{"formula": "Ge_2Si≡Ge• centre near the interface of SiO2 on relaxed Si0.25Ge0.75(001)", "case": "d_int = 0.5 Å (in Si0.25Ge0.75, from interface #2)", "xc": "HISS", "remark": "one site in one model; one charge is only metastable; the same calculation in HSE06 failed its lab check on Si and SiC", "thermodynamic charge transition level ε(+1/0) referenced to the Si0.25Ge0.75 valence band maximum [eV]": -0.44}